Calculated properties

bare ruthenium(0001), reaction [C2H5S]* + Hf(NMe2)4 → NMe2* + [C2H5S]Hf(NMe2)3 (Hf(NMe2)4 = tetrakis(dimethylamido)hafnium) at a full inhibitor layer of ethanethiol (bound by EtSH → C2H5S* + ½ H2; 6.3 per nm²), 1.57 nm² supercell, gas pressure 10 Pa by transition-state theory on r2SCAN+rVV10 (remark: not checked against measurements; an inhibitor lifts off the surface, over an unknown barrier; from a constrained structure, not a true saddle; with estimated vibrations) => log10 of the prefactor of the reaction from the adsorbed state in s⁻¹ at 250 °C 8.6, decadic logarithm of the rate coefficient in s⁻¹ for reaction out of the adsorbed state at 250 °C -36.3
bare TiN(100) slab, reaction [C2H3O2]* + Ru(chd)(CO)3 → [C2H3O2]Ru(chd)(CO)2* + CO (Ru(chd)(CO)3 = tricarbonyl(1,3-cyclohexadiene)ruthenium) at a full inhibitor layer of acetic acid (bound by AcOH → C2H3O2* + ½ H2; 5.6 per nm²), less one molecule per cell,, 1.78 nm² supercell, gas pressure 10 Pa by transition-state theory on r2SCAN+rVV10 (remark: not checked against measurements; from a constrained structure, not a true saddle; its electronic state is in doubt; with estimated vibrations) => log10 of the prefactor of the reaction from the adsorbed state in s⁻¹ at 250 °C 13.1, decadic logarithm of the rate coefficient in s⁻¹ for reaction out of the adsorbed state at 250 °C -20.5
amorphous HfO₂ surface bearing 6.7 OH groups per nm², reaction C3H9Si* + H2 → C3H10Si + H* at a full inhibitor layer of (dimethylamino)trimethylsilane (bound by SiMe3(NMe2) + H* → SiC3H9* + C2H7N; 2.5 per nm²), 1.19 nm² supercell, gas pressure 10 Pa by transition-state theory on r2SCAN+rVV10 (remark: this method missed its lab check on layers' densities and losses; one patch of a glass that a learned potential made; with estimated vibrations) => log10 of the prefactor of the reaction from the adsorbed state in s⁻¹ at 250 °C 10.3, decadic logarithm of the rate coefficient in s⁻¹ for reaction out of the adsorbed state at 250 °C -13.0
bare tungsten(110), reaction [C2H3O2]* + AlMe2(OiPr) → Me* + [C2H3O2]AlMe(OiPr)* (AlMe2(OiPr) = isopropoxodimethylaluminium) at a full inhibitor layer of acetic acid (bound by AcOH → C2H3O2* + ½ H2; 7.4 per nm²), less one molecule per cell,, 1.48 nm² supercell, gas pressure 10 Pa by transition-state theory on r2SCAN+rVV10 (remark: not checked against measurements; with estimated vibrations) => log10 of the prefactor of the reaction from the adsorbed state in s⁻¹ at 250 °C 10.7, decadic logarithm of the rate coefficient in s⁻¹ for reaction out of the adsorbed state at 250 °C -8.7
amorphous SiO₂ with a methylated surface, used as a model of SiOCH, having 2.8 Si-CH₃ and 1.4 OH per square nanometer, reaction O-[C3H9Si]* + MoO2Cl2 → O-MoOCl2(O[C3H9Si])* at a full inhibitor layer of (dimethylamino)trimethylsilane (bound by SiMe3(NMe2) + H* → SiC3H9* + C2H7N; 0.7 per nm²), 1.45 nm² supercell, gas pressure 10 Pa by transition-state theory on r2SCAN+rVV10 (remark: not checked against measurements; one patch of a glass that a learned potential made; the slab may have a lower form; with estimated vibrations) => log10 of the prefactor of the reaction from the adsorbed state in s⁻¹ at 400 °C 10.7, decadic logarithm of the rate coefficient in s⁻¹ for reaction out of the adsorbed state at 400 °C 0.1
amorphous Al₂O₃ surface bearing 7.2 OH groups per nm², reaction O-H* + MoO2Cl2 → O-MoO2Cl* + HCl at a full inhibitor layer of phenol (bound by phenol + OH* → C6H5O* + H2O; 3.6 per nm²), 1.11 nm² supercell, gas pressure 10 Pa by transition-state theory on r2SCAN+rVV10 (remark: not checked against measurements; an unconfirmed saddle; one patch of a glass that a learned potential made; the slab has a lower form; with estimated vibrations) => log10 of the prefactor of the reaction from the adsorbed state in s⁻¹ at 400 °C 11.4, decadic logarithm of the rate coefficient in s⁻¹ for reaction out of the adsorbed state at 400 °C 5.6
bare copper(111), reaction CoCp2 → Co(C5H5)* + C5H5* (CoCp2 = bis(cyclopentadienyl)cobalt) at a full inhibitor layer of aniline (bound by aniline → C6H6N* + ½ H2; 5.4 per nm²), 1.48 nm² supercell, gas pressure 10 Pa by transition-state theory on r2SCAN+rVV10 (remark: not checked against measurements; a surface atom is drawn up, over an unknown barrier; from a constrained structure, not a true saddle; with estimated vibrations) => log10 of the prefactor of the reaction from the adsorbed state in s⁻¹ at 250 °C 12.7, decadic logarithm of the rate coefficient in s⁻¹ for reaction out of the adsorbed state at 250 °C -26.0
amorphous Si3N4 with 4.3 NH2 and 4.3 NH per nm², reaction RuO4 → RuO4* (in which the surface's Si-N bond parts) at a full inhibitor layer of benzotriazole (bound by benzotriazole + NH2* → C6H4N3* + NH3; 3.4 per nm²), less one molecule per cell,, 1.16 nm² cell, gas at 10 Pa by transition-state theory on r2SCAN+rVV10 (remark: not checked against measurements; from a constrained structure, not a true saddle; its edge-sharing tetrahedra may be unusually reactive; one patch of a glass that a learned potential made; the slab has a lower form; with estimated vibrations) => log10 of the prefactor of the reaction from the adsorbed state in s⁻¹ at 250 °C 12.3, decadic logarithm of the rate coefficient in s⁻¹ for reaction out of the adsorbed state at 250 °C -31.6